HSE predicts that Au on Si's site next to Sb on Si's site in diamond cubic Si (Fd-3m) (charge 0, spin 1, about C3v symmetry, nucleus: Au with 3 Si at 2.39 to 2.40 Å and 1 Sb at 2.62 Å, part of the defect and with the most spin) (remark: transition-metal guests' couplings missed their lab check; the ground state is unsure; the orbital term is left out, and may be large) has a ¹⁹⁷Au isotropic hyperfine coupling constant of -47.2 MHz and a dipolar part T of the ¹⁹⁷Au hyperfine coupling (A∥ = a_iso + 2T) of -11.0 MHz.